Calculated properties

With r²SCAN, we obtain for a P-for-O substitution (P_O) in baddeleyite-type hafnia (on the 4e site with 3 Hf + 1 O neighbours at a mean 2.19 Å) a d_min(P–O), q = +7 of 1.52 Å and a P dopant offset from the lattice site at q = +7 of 2.51 Å.